Calculated properties

Calculations on the Mg-Sc pair (Mg_Hf–Sc_Hf) in m-hafnium oxide (charge 0, spin 1/2, about C1 symmetry, nucleus: O with 1 O at 1.33 Å, 1 Sc at 2.28 Å, 1 Hf at 2.30 Å and 1 Mg at 2.44 Å, with the most spin) with DD-PBE0 on HSE06 geometries yield an isotropic hyperfine parameter a for ¹⁷O of -42.1 MHz, an axial component of the ¹⁷O hyperfine tensor, (A∥ − A_iso)/2 of -77.3 MHz and an integrated spin magnetization in the atom's Voronoi volume of 0.430 electrons.
With DFT-PBEsol, we obtain for the band of the Si-O stretch of OH bonded to Si (mixed with the motion of the slab's own bonds; bend of OH bonded to Si; the higher in wavenumber of 2 such; 5 modes per cell) at the reacting site before the step Sn-O-H* + HfCl4 → Sn-O-HfCl3* + HCl (earlier: SnCl4 binds at O-H and loses Cl as HCl, then H2O replaces the grafted group's Cl with OH, releasing HCl (three times)) on α-cristobalite SiO2(101) slab bearing 4.9 single silanols (≡Si-OH) per square nanometer of surface (1.6 nm² cell) a mean bond length ⟨r⟩ of the stretching bonds of 1.627 angstrom.